DFT results

1. Pb2SSe (P4/mmm): PET-MAD-S 1.6 (machine-learned potential) ΔE relative to the R-3m configuration 7.098 meV/atom
2. MgAl (Fd-3m): DFT-PBEsol (remark: doubtful) ΔE relative to the R-3m configuration -0.438 meV/atom
3. MgZnO2 (P4/mmm): DFT-PBEsol (remark: doubtful: it includes the strain energy of another functional's geometry) ΔE relative to the R-3m configuration -5.226 meV/atom
4. ScGaN2 (Imma): DFT-PBEsol ΔE relative to the R-3m configuration 27.55 meV/atom